{"compound": "TiCr₂P₃", "space_group": "Pm, monoclinic", "method": "r²SCAN", "largest spin moment within a sphere [μB]": 2.61}
{"compound": "SrCa₃V₄O₁₂", "space_group": "Pm, monoclinic", "method": "r2SCAN+U", "largest spin moment within a sphere [μB]": 0.75, "mean spin splitting in the top 1 eV of filled states [eV]": 0.006, "mean spin splitting in the bottom 1 eV of empty states [eV]": 0.007, "best other order less best altermagnet [meV per magnetic atom]": 8.4}